Q: What does scalar-relativistic ωB97M-V give for a pair of neutral In atoms in vacuum (lowest-lying state found, measured from the free-atom dissociation limit) (remark: not checked against measurements)?
A: The interaction potential at an internuclear distance of 0.35 Å is 9062.7 eV, the interaction potential at an internuclear distance of 0.4 Å is 6278.1 eV, the interaction potential at an internuclear distance of 0.45 Å is 4555.6 eV, the interaction potential at an internuclear distance of 0.5 Å is 3397.9 eV, the interaction potential at an internuclear distance of 0.6 Å is 1935.5 eV and the interaction potential at an internuclear distance of 0.7 Å is 1116.2 eV.

Q: What does scalar-relativistic MP2 give for the isolated neutral N–Rb diatomic system (lowest-lying state found, measured from the free-atom dissociation limit) (remark: not checked against measurements)?
A: The interaction potential at an internuclear distance of 0.15 Å is 8686.5 eV, the interaction potential at an internuclear distance of 0.2 Å is 5034.3 eV, the interaction potential at an internuclear distance of 0.25 Å is 3260.5 eV, the interaction potential at an internuclear distance of 0.3 Å is 2186.9 eV, the interaction potential at an internuclear distance of 0.35 Å is 1497.5 eV and the interaction potential at an internuclear distance of 0.4 Å is 1054.7 eV.